Simulation summary

Calculations on RbKCl2 (P4/mmm) (-1.6% uniaxial strain along [001]) with PET-OMAD-S (machine-learned potential) yield a strain energy of 1.016 meV atom⁻¹ and a uniaxial stress (tension positive) of -0.738 GPa.

With GGA-PBE, we obtain for Ag$_{4}$AlVO$_{6}$ (F222) (+3% uniaxial deformation along [010]) a distance from V to its farthest first-shell neighbor of 2.025 Å and a mean strain normal to the load axis of -0.742 %.